Calculated properties

We ran r2SCAN+U on the strontium iron molybdenum oxide Sr5FeMo4O15 (space group P1) and found that its rate of change of the band gap with pressure is -11.1 meV/GPa, its calculated V(dE_g/dV) is 1.88 eV, its d ln M/d ln V is 0.32 and its bulk modulus is 169 GPa. When the Y-Pd-Ga compound YPd5Ga2 (space group Immm) is calculated with DFT (r2SCAN), the resistivity × MFP, worst axis is 21.7 ×10⁻¹⁶ Ω m². When the hafnium palladium carbide Hf6PdC4 (space group Cmcm) is calculated with DFT (r2SCAN), the V_zz(Pd) is -15.0 ×10²¹ V/m², the (V_xx − V_yy)/V_zz at the Pd site is 0.34, the Pd quadrupolar coupling magnitude is 240 MHz and the maximum palladium nuclear quadrupole resonance (NQR) frequency is 70.4 MHz. We ran DFT (r2SCAN) on the Zr-Cu-Zn compound ZrCu6Zn6 (space group Immm) and found that its unscreened plasma frequency is 4.37 eV, its root mean square (RMS) electron velocity on the Fermi surface is 4.83 ×10⁵ m/s, its resistivity–mean free path product (ρλ) is 13.6 ×10⁻¹⁶ Ω m², its minimum unscreened plasma frequency is 4.12 eV, its maximum plasma frequency is 4.79 eV and its ρλ product along the best axis is 12.5 ×10⁻¹⁶ Ω m². We ran DFT (r2SCAN) on the Rh-Cu compound Rh3Cu (space group C2/m) and found that its absorptive part of the interband relative permittivity at 3 eV is 15 and its absorptive part of the interband relative permittivity at 5 eV is 4.7. When the Y-Ni-In compound YNiIn (space group P-62m) is calculated with DFT (r2SCAN), the V/N is 20.0 Å3/atom. When KV3O12Se2 (space group P63) is calculated with DFT (r2SCAN), the electron effective mass m_n* (density of states) is 15 m_e, the conduction-band effective DOS at 300 K is 1.5e+21 cm⁻³, the gap to the next-higher conduction band is 0.00 eV, the m_h* is 4.7 m_e, the density of states effective mass of holes is 14 m_e and the N_v at 300 K is 1.3e+21 cm⁻³. When the potassium magnesium titanium chloride KMgTiCl6 (space group C2/c) is calculated with r2SCAN+U+rVV10, the Weiss temperature is 0.27 K. We ran DFT (r2SCAN) on BaMg2V2O8 (space group R-3) and found that its energy above the ground-state hull is 6 meV atom⁻¹, its cohesion energy is 5.84 eV per atom and its density is 4.15 g/cm3. When the potassium sodium fluoride K5NaF6 (space group C2/m) is calculated with r2SCAN shifted to the HSE06 gap, the zero-frequency electronic refractive index is 1.39, the ε_∞ is 1.93, the index of refraction at 589 nm is 1.39, the birefringence Δn at long wavelengths is 0.000, the Δn(589 nm) is 0.000 and the V_d is 100. We ran DFT (r2SCAN) on LiGdSn (space group P63mc) and found that its Fermi-level DOS including spin-orbit effects is 0.12 per eV per atom. When BaLa2Ti3O10 (space group Cmcm) is calculated with DFT (r2SCAN), the formation energy per atom is -3.57 eV per atom. When Bi2CmO4I (space group P4/mmm) is calculated with hybrid DFT (HSE06), the calculated minimum direct energy gap is 2.11 eV. When the rubidium nickel uranium telluride Rb2Ni2UTe4 (space group P-1) is calculated with hybrid DFT (HSE06), the calculated bandgap energy is 1.29 eV. When the yttrium iridium gold carbide Y2IrAuC (space group P4/mmm) is calculated with DFT (r2SCAN) (remark: metallic, and in good metals electrons carry most of the heat), the B/G ratio is 2.10, the longitudinal wave velocity is 4.63 km s⁻¹, the transverse sound velocity is 2.50 km s⁻¹, the average elastic wave velocity v_m is 2.79 km s⁻¹, the Debye temperature (Θ_D) is 310 K and the amorphous limit of the lattice thermal conductivity is 0.75 W/mK. We ran DFT (r2SCAN) on the Hf-Ni-Sn compound Hf2NiSn (space group P21/m) and found that its absorptive part of the interband relative permittivity at 0.5 eV is 65, its absorptive part of the interband relative permittivity at 0.75 eV is 44, its absorptive part of the interband relative permittivity at 1 eV is 29, its absorptive part of the interband relative permittivity at 1.25 eV is 20, its absorptive part of the interband relative permittivity at 1.5 eV is 18 and its absorptive part of the interband relative permittivity at 2 eV is 12. When C30H28N2NiS4 (space group P-1) is calculated with r2SCAN+rVV10 shifted to the HSE06 gap, the refractive index at 589 nm for light polarized at 54° to b is 1.73, the principal refractive index at 589 nm (53° from a) is 1.82 and the principal refractive index at 589 nm (38° from a) is 2.07. When the nickel iron chloride NiFe2Cl8 (space group C2/m) is calculated with r2SCAN+U+rVV10 shifted to the HSE06 gap, the zero-frequency electronic refractive index is 1.91, the ε_∞ is 3.64, the index of refraction at 589 nm is 2.00, the birefringence Δn at long wavelengths is 0.155, the Δn(589 nm) is 0.203 and the V_d is 12. We ran DFT (r2SCAN) on the Mg-V-Ir compound MgV4Ir5 (space group P4/mmm) and found that its colour parameter L* is 82, its a* value is 0.00, its CIELAB b* is 0.00 and its CIELAB chroma C* is 1. When In2Ag2Pd2ZrMg (space group P-4m2) is calculated with DFT (r2SCAN), the density of states at the Fermi level is 0.33 per eV per atom. We ran DFT (r2SCAN) on the yttrium niobium aluminum carbide Y4Nb2Al3C3 (space group C2/c) and found that its formation energy per atom is -0.52 eV per atom. We ran r2SCAN+rVV10 on the cesium manganese antimonide CsMnSb (space group P4/nmm) and found that its calculated minimum direct energy gap is 0.98 eV and its calculated E_gap with SO coupling is 0.87 eV. We ran DFT (r2SCAN) on the La-Ru-Ga compound La2Ru5Ga9 (space group I4/mmm) and found that its colour parameter L* is 75, its a* value is 1, its CIELAB b* is 3 and its CIELAB chroma C* is 3. We ran r2SCAN+U+rVV10 on CoCl2·H2O (space group Pna21) and found that its number of electrons in occupied 3d states per Co atom is 7.2, its occupied Co 3d band center relative to the valence band maximum is -2.72 eV, its number of electrons in occupied 2p states per O atom is 5.1, its occupied O 2p band center relative to the valence band maximum is -4.75 eV, its number of electrons in occupied 1s states per H atom is 0.3 and its occupied H 1s band center relative to the valence band maximum is -7.61 eV.